First-principles data

amorphous InGaZnO4 (cooled at 270 K/ps), O atom (bonded to 1 In and 2 Ga; 2.74 Å from the defect) at an O vacancy holding two H (charge 0; as two H on metals; the missing O was bonded to 2 In, 1 Ga and 1 Zn; nearest metals Ga at 1.8 Å, In at 2.2 Å, In at 2.3 Å, Zn at 2.3 Å and In at 3.6 Å) / LAK on r2SCAN geometries (remark: such values missed their lab check; a learned potential made the glass) / C_Q (e²qQ/h) of ¹⁷O: 4.10 MHz
amorphous InGaZnO_x (In/Ga/Zn molar ratio 5/1/6), O atom (neighbours Zn at 2.12 Å (which has 4 O), In at 2.13 Å (5 O), In at 2.16 Å (5 O), Zn at 2.17 Å (5 O); 2.27 Å from the defect) at an O vacancy (charge +2; the missing O was bonded to 1 In and 3 Zn; nearest metals Zn at 2.0 Å, In at 2.3 Å, Zn at 2.4 Å, Zn at 2.5 Å and In at 3.6 Å) / LAK on r2SCAN geometries (remark: such values missed their lab check; a learned potential made the glass) / C_Q (e²qQ/h) of ¹⁷O: -2.54 MHz / ηQ: 0.53
amorphous In-Ga oxide (In:Ga = 3:1), O atom (bonded to 1 In and 2 Ga at 1.87 to 2.35 Å), defect-free, quenched sample 1 / r2SCAN with semicore states (remark: such values missed their lab check; a learned potential made the glass) / C_Q (e²qQ/h) of ¹⁷O: 4.59 MHz
amorphous In-Ga oxide (In:Ga = 1:5), O atom (bonded to 1 In and 3 Ga; 2.79 Å from the defect) at an O vacancy (charge 0; the missing O was bonded to 2 In and 2 Ga; nearest metals In at 2.0 Å, In at 2.0 Å, Ga at 2.1 Å, Ga at 2.5 Å and Ga at 3.1 Å) / LAK on r2SCAN geometries (remark: such values missed their lab check; a learned potential made the glass; the sign means little, as η is near 1) / C_Q (e²qQ/h) of ¹⁷O: 2.21 MHz